At the hybrid DFT (HSE06) level, amorphous As27Ge8Te53.3Se11.7 (remark: a learned potential made the glass) shows a theoretical gap without tail states of 1.42 eV.
At the r²SCAN+D3 level, non-crystalline As0.46Sb0.12Te0.42 (remark: a learned potential made the glass) shows a theoretical gap without tail states of 1.04 eV.